DFT-HSE06 predicts that a Si monovacancy neighboring As substituting for Si in low quartz (SiO2) (charge 0, spin 1/2, about C1 symmetry, nucleus: As with 4 O at 1.60 to 1.73 Å, part of the defect, 3.85 Å from the atom with the most spin) (remark: the isotropic part lacks core polarization; in a test radical the isotropic part was over 25% off the all-electron value) has a ⁷⁵As isotropic hfcc of -0.50 MHz and a b(⁷⁵As) (anisotropic hf term, A∥ = a + 2b) of 0.23 MHz. DFT-HSE06 gives As on Al's site in wurtzite AlN [P63mc] (charge -3, spin 1/2, about C1 symmetry, nucleus: As with 1 N at 2.01 Å and 2 Al at 2.52 to 2.58 Å, part of the defect and with the most spin) (remark: this charge is never the stable one; the isotropic part lacks core polarization; in a test radical the isotropic part was over 25% off the all-electron value) a ⁷⁵As isotropic hfcc of 101 MHz and a b(⁷⁵As) (anisotropic hf term, A∥ = a + 2b) of 189 MHz. DFT-HSE06 predicts that As substituting for Al in corundum (Al2O3) (charge +1, spin 1/2, about C3 symmetry, nucleus: As with 6 O at 1.93 to 2.00 Å, part of the defect and with the most spin) (remark: this charge is never the stable one; the isotropic part lacks core polarization; in a test radical the isotropic part was over 25% off the all-electron value) has a ⁷⁵As isotropic hfcc of 8401 MHz and a b(⁷⁵As) (anisotropic hf term, A∥ = a + 2b) of 2.82 MHz. PBEsol on HSE06 geometries predicts that a Ga monovacancy neighboring O substituting for As in zinc-blende GaAs (charge 0, spin 1, about Cs symmetry, nucleus: As with 4 Ga at 2.45 to 2.47 Å, 4.09 Å from the atom with the most spin, mean of 2 alike) (remark: the isotropic part lacks core polarization; in a test radical the isotropic part was over 25% off the all-electron value) has a ⁷⁵As isotropic hfcc of 6.14 MHz and a b(⁷⁵As) (anisotropic hf term, A∥ = a + 2b) of 6.88 MHz. r2SCAN on HSE06 geometries gives a C monovacancy neighboring As substituting for Si in 4H-SiC (4H polytype, charge 0, spin 1/2, on the hexagonal site of Si and the quasi-cubic site of C, about Cs symmetry, nucleus: As with 3 C at 1.97 to 2.01 Å, part of the defect, 3.07 Å from the atom with the most spin) (remark: the isotropic part lacks core polarization; in a test radical the isotropic part was over 25% off the all-electron value) a ⁷⁵As isotropic hfcc of 18.9 MHz and a b(⁷⁵As) (anisotropic hf term, A∥ = a + 2b) of -8.42 MHz. DD-PBE0 on HSE06 geometries predicts that a substitutional As impurity in cubic diamond (C) (charge 0, spin 1/2, about C3v symmetry, nucleus: As with 4 C at 1.77 to 1.79 Å, part of the defect and with the most spin) (remark: the cell is far too small for this state; the isotropic part lacks core polarization) has a ⁷⁵As isotropic hfcc of 7.33 MHz and a b(⁷⁵As) (anisotropic hf term, A∥ = a + 2b) of 29.6 MHz. PBEsol on HSE06 geometries gives As substituting for Si in β-Si3N4 [No. 176] (charge 0, spin 1/2, about Cs symmetry, nucleus: As with 4 N at 1.84 to 1.93 Å, part of the defect and with the most spin) (remark: this charge is never the stable one; the isotropic part lacks core polarization; in a test radical the isotropic part was over 25% off the all-electron value) a ⁷⁵As isotropic hfcc of 4864 MHz and a b(⁷⁵As) (anisotropic hf term, A∥ = a + 2b) of 36.3 MHz. DD-PBE0 on HSE06 geometries gives As on Si's site next to a vacancy of Si in diamond cubic Si [Fd-3m] (charge 0, spin 1/2, about Cs symmetry, nucleus: As with 3 Si at 2.40 to 2.41 Å, part of the defect, 3.75 Å from the atom with the most spin) (remark: the isotropic part lacks core polarization) a ⁷⁵As isotropic hfcc of 53.3 MHz and a b(⁷⁵As) (anisotropic hf term, A∥ = a + 2b) of 1.39 MHz. DD-PBE0 on HSE06 geometries gives As on O's site in monoclinic ZrO2 [P21/c] (charge +2, spin 1/2, on the O site with 3 Zr at a mean 2.09 Å, about C1 symmetry, nucleus: As with 1 O at 1.90 Å and 3 Zr at 2.58 to 2.86 Å, part of the defect and with the most spin) (remark: this charge is never the stable one; the isotropic part lacks core polarization) a ⁷⁵As isotropic hfcc of 155 MHz and a b(⁷⁵As) (anisotropic hf term, A∥ = a + 2b) of 207 MHz.